DFT results

| Compound | Symmetry | Functional | Remark | Result |
|---|---|---|---|---|
| SrIr6SiSb3 | P-6m2 | r²SCAN | - | volume-normalised absorption cross-section of a small spherical particle in water over 400–700 nm 10 μm²/μm³; volume-normalised absorption cross-section of a small spherical particle in water over 700–1350 nm 5.1 μm²/μm³ |
| TaCo₂B₂ | I4/mmm | r²SCAN | metallic, and in good metals electrons carry most of the heat | ratio of bulk modulus to shear modulus 1.56; longitudinal sound velocity vL 7.22 km s⁻¹; transverse sound velocity 4.24 km s⁻¹; vm 4.70 km s⁻¹; ΘD 662 K; κph,min 2.0 W m-1 K-1 |
| Rb | Im3̄m | r²SCAN | - | visible light transmission (VLT) through a 10 nm film 94 %; average interband contribution to Im(ε) in the 800–2500 nm range 0.15 |
| Na₂YGaCl₆ | R3 | r2SCAN + spin-orbit coupling | - | band gap Eg including spin-orbit coupling (r2SCAN) 4.16 eV |